DFT results

We ran PBEsol on LiLuC2O6 (R-3) (remark: without LO-TO splitting) and found that its highest phonon wavenumber at q = 0 (without LO–TO splitting) is 1433 cm⁻¹.